DFT results

gallium nitride, complex of P at the N position and Be at the Ga position, charge 0, Cs symmetry, local vibrational mode: the 4th highest of 6, in a phonon gap | r2SCAN | fractional contribution of the defect's beryllium atom to the kinetic energy of the mode: 0.24 | mode kinetic energy fraction on N at 1.73 Å from the defect's Be: 0.23 | fraction of the mode's kinetic energy on a P atom 2.22 Å from the defect's Be atom: 0.15 | fraction of the mode's kinetic energy on an N atom 1.74 Å from the defect's Be (larger fraction of 2 such atoms): 0.07 | KE(N)/KE(mode) for N at 1.74 Å from defect Be (lower ratio of 2 such atoms): 0.07 | fractional contribution to the mode kinetic energy from a Ga atom in the neighbourhood of the defect: 0.03